Formula & Space group & System & Functional & Remark & Result \\
\hline
Al$_{2}$Cu & Immm & - & r²SCAN-L & - & density of states within about 0.2 eV of the Fermi energy 0.347 states/eV per atom; average electron speed at the Fermi level 10.41 10⁵ m/s \\
LaNiGe2Sn & I4mm & on the lattice of LaPtGe2Sn & r²SCAN & - & density of states within about 0.2 eV of the Fermi energy 0.280 states/eV per atom \\
Nb$_{2}$Hf$_{2}$CN$_{3}$ & Pmm2 & - & WC & - & density of states within about 0.2 eV of the Fermi energy 0.326 states/eV per atom \\
Ni2CuAl & I4/mmm & - & WC & - & density of states within about 0.2 eV of the Fermi energy 0.328 states/eV per atom; average electron speed at the Fermi level 6.707 10⁵ m/s; relative energy E$_{rel}$ (reference: P4/mmm structure) 12.27 meV atom⁻¹ \\
Ag$_{5}$Sr & F$\bar{4}$3m & 1 GPa & r²SCAN & doubtful & density of states within about 0.2 eV of the Fermi energy 0.469 states/eV per atom \\
ordered Sn$_{0.25}$Si$_{0.25}$Ge$_{0.5}$ & P3m1 & - & rSCAN & doubtful: the average over energy may be far from the value at the Fermi level itself, and can even change the other way & density of states within about 0.2 eV of the Fermi energy 0.050 states/eV per atom \\
In$_{3}$P$_{2}$ & R$\bar{3}$m & lattice parameters set to In$_{3}$As$_{2}$ values & HSE & - & density of states within about 0.2 eV of the Fermi energy 0.212 states/eV per atom \\
WTiCAs & P6$_{3}$mc & - & r²SCAN & - & density of states within about 0.2 eV of the Fermi energy 0.395 states/eV per atom \\
CoNaF$_{6}$ & R$\bar{3}$ & lattice parameters set to NaIrF$_{6}$ values & r²SCAN & - & density of states within about 0.2 eV of the Fermi energy 0.654 states/eV per atom; spin polarization near E$_{F}$ -100 % \\
Al$_{4}$Pt$_{3}$Co & R3 & - & LDA & - & density of states within about 0.2 eV of the Fermi energy 0.605 states/eV per atom \\
Hf$_{6}$N$_{2}$O & P$\bar{3}$1m & 7.5 GPa & HISS & - & density of states within about 0.2 eV of the Fermi energy 0.478 states/eV per atom \\
BaN$_{2}$ & C2/c & lattice parameters set to RaN$_{2}$ values & GGA-PBEsol & - & density of states within about 0.2 eV of the Fermi energy 0.495 states/eV per atom \\
Ga3NAs2 & P3m1 & at 3 GPa & LDA & - & density of states within about 0.2 eV of the Fermi energy 0.091 states/eV per atom \\
MoNbSi$_{4}$ & C2/m & 6 GPa & HSE & - & density of states within about 0.2 eV of the Fermi energy 0.220 states/eV per atom \\
PdPt & C2/m & - & vdW-DF-C09 & - & density of states within about 0.2 eV of the Fermi energy 1.889 states/eV per atom; average electron speed at the Fermi level 2.949 10⁵ m/s \\
Zr2Ni2Sn & Cmmm & - & GGA-PBEsol & - & density of states within about 0.2 eV of the Fermi energy 0.632 states/eV per atom; Hill shear modulus 60.83 GPa; VRH Young's modulus 158.2 GPa; polycrystalline Poisson's ratio ν (Hill average) 0.301; longitudinal wave speed c$_{L}$ in a polycrystal 5.131 km/s; transverse elastic wave velocity in the polycrystal 2.739 km/s \\